Na$_2$TeI$_2$Cl$_4$ [C2/m] | r2SCAN+rVV10 | atomic volume: 29.3 Å^3/atom
BaYTe2 [P6_3/mmc] | DFT (PBEsol) | atomic volume: 33.5 Å^3/atom